First-principles data

- InAl3As4 (Cmmm): MACE-MPA-0 (machine-learned potential) energy relative to the I4/mmm ordering -19.03 meV/atom